With SCAN, we obtain for neutral Si_V in VMgSiO5 (space group Cc, #9) (32-atom cell, from the pure elements) (remark: doubtful: it includes the strain energy of another functional's geometry) an E_f of -0.43 eV.

With LDA, we obtain for Al2CoRu2 (space group I4/mmm, #139) an average volume per atom of 12.7 Å³/atom.

Calculations on a 2D slab of NbS2H (space group R3m, #160) (2 layers) with LDA yield an energy of cleavage of 0.30 J m⁻².

With PBEsol, we obtain for a (100) slab of Ni2PtZr2 (space group P4/mbm, #127) (6.9 Å film) a work function of 3.64 eV.

With SG4, we obtain for a (100) slab of Mo4Zr (space group I4/m, #87) (3.6 Å film) a work function of 4.23 eV.

Calculations on Mg2AgPd3Zn2 (space group Fmmm) with SG4 yield a density of states within about 0.4 eV of the Fermi energy of 0.327 states/eV per atom and a mixing enthalpy with respect to P4/mmm MgAg2Zn and P4/mmm MgPd2Zn of 18.36 meV per atom.

Calculations on Hf substituting for V in V2MoSi (space group P42/mmc) (1 in 16) with SOGGA (remark: doubtful: the average over energy may be far from the value at the Fermi level itself, and can even change the other way) yield a density of states within about 0.4 eV of the Fermi energy of 0.843 states/eV per atom.

With HSE06, we obtain for a (100) slab of WTi5Ge2Si2 (space group Cmmm, #65) (7.1 Å film) a calculated energy gap of 0.00 eV.

With r²SCAN-L, we obtain for BaSr2AlO (space group P4/mmm) a density of states within about 0.4 eV of the Fermi energy of 0.700 states/eV per atom.

With PBEsol+SOC, we obtain for Au_Al (site 4 of 4) in kyanite (Al2SiO5) (1 in 8) (remark: doubtful: the moment doesn't fit the electron count, so bands are partly filled on this k-mesh) a cell spin magnetic moment of 1.457 μB, a max. atomic spin moment ms of 0.674 μB and a largest orbital moment magnitude on any atom of 0.166 μB.

With r²SCAN+SOC, we obtain for the (110) surface of LaYAgAl (space group P4mm) (7.6 Å film) a specific surface energy of 1.02 J m⁻².

With HSE06+D3(BJ), we obtain for a 2D slab of ZrTe2 (zirconium(IV) telluride) (space group R-3m, #166) (2 layers) a calculated energy gap of 0.00 eV.